Simulation summary

Crystal  Symmetry  Case  Method  Remark  net spin moment [μ_B/atom]
orthorhombic NbVSn2O8  Immm  -  DFT (PBEsol)  -  0.2
tetragonal PtCoNi2Al4  P4mm  -  DFT (PBE)  -  0.1
AlCu  -  thin (100)-oriented layer, about 11 Å thick, with titanium in place of the outermost aluminum  DFT (PBEsol)  -  0.2
BiI3-type ferric chloride  -  -  DFT (LDA)  not the ground state  1.3
ramsdellite manganese dioxide  Pnma  -  PBE+U  not the ground state  1.0
rhombohedral RhCo(10-11) slab  R-3m  d_slab = 9.0 Å  DFT (LDA)  -  0.9
MnBi  P63/mmc  (10-10) surface, 3.7 Å film  DFT (PBE)  -  1.8
ordered CrI2.5Br0.5  -  2D sheet  vdW-DF2  -  0.8